Calculated properties

- In2Ca2Sr2N in I41/amd, No. 141: DFT (r2SCAN) electrons per atom (filled shells, In 5s) 1.5, band centre from the Fermi level (filled shells, In 5s) -5.05 eV, electrons per atom (filled shells, In 5p) 3.0, band centre from the Fermi level (filled shells, In 5p) -1.15 eV, electrons per atom (filled shells, N 2p) 4.9, band centre from the Fermi level (filled shells, N 2p) -1.88 eV
- TaNb4Cu4Si4 in I4/m: DFT (r2SCAN) states at the Fermi level per eV per atom of its element (Ta 5d) 0.29, states at the Fermi level per eV per atom of its element (Nb 4d) 0.57, states at the Fermi level per eV per atom of its element (Cu 3d) 0.078, states at the Fermi level per eV per atom of its element (Si 3p) 0.095